Simulation summary

the reaction Ru(cymene)(chd)* → Ru(cyclo[CH2CHCHCHCHCH])(cymene)* + H* on Ru(10-15) precovered with 11.8 H per nm², 1.69 nm² cell, chd: 1,3-cyclohexadiene, cymene: p-cymene | optB88-vdW//rev-vdW-DF2 (remark: the same calculation in rev-vdW-DF2 missed its lab check on clean surfaces' barriers; no saddle, as the path falls straight to the products) | top of the proposed energy profile, with the gas-phase reactant as the zero of energy: -3.01 eV